Calculations on the (100) surface of NpOs2 (Fd-3m) (ending in half a plane of Os over Np) with r2SCAN yield a surface formation energy of 2.51 J/m^2.
Calculations on anti-ThCr2Si2-type BiGd2O2 (101) (top layer Gd, then O) with r2SCAN yield a surface formation energy of 0.97 J/m^2.
With r2SCAN, we obtain for ordered K0.75Li0.25Si (010) (Pnma) (top layer half a plane of Li, then K) a surface formation energy of 0.37 J/m^2.
With r2SCAN, we obtain for As4O20Zr3 (1-11) (P-1) (top layer O (out of 3 O), then 2 O (out of 3 O) and O) a surface formation energy of 0.47 J/m^2.
With r2SCAN, we obtain for the (210) surface plane of niobium cobalt phosphide NbCoP (Pnma) (top layer P, then Nb) a surface formation energy of 1.99 J/m^2.
Calculations on the (100) surface plane of gold indium telluride AuIn5Te8 (C2) (top layer InTe2, then Te) with r²SCAN+rVV10 yield a surface formation energy of 0.50 J/m^2.
With r2SCAN, we obtain for the (110) surface of B2 TiRh (Pm-3m) (ending in TiRh over TiRh) a surface formation energy of 1.62 J/m^2.
Calculations on ordered In0.75Al0.25Sb (001) (I-42m) (top layer half a plane of In, then 2 Sb) with r²SCAN+rVV10 yield a surface formation energy of 0.72 J/m^2.